Computed values

Formula & Space group & Method & Remark & Energy of mixing from InTaO4 and FeTaO4 in the C2/m structure [meV/atom] \\
\hline
monoclinic FeInO$_8$Ta$_2$ & No. 8 & WC & doubtful: it includes the strain energy of another functional's geometry & 12.17 \\